We ran ωB97X-D3(BJ) on gaseous Zr(NEtMe)⁻ (triplet, anion of: (ethylmethylamido)zirconium) and found that its ZPE correction is 2.957 eV.